| Compound | Symmetry | Method | Bulk elastic modulus [GPa] |
|---|---|---|---|
| Rb2CrCl2Br2 | I4/mmm | SevenNet-l3i5 (machine-learned potential) | 15 |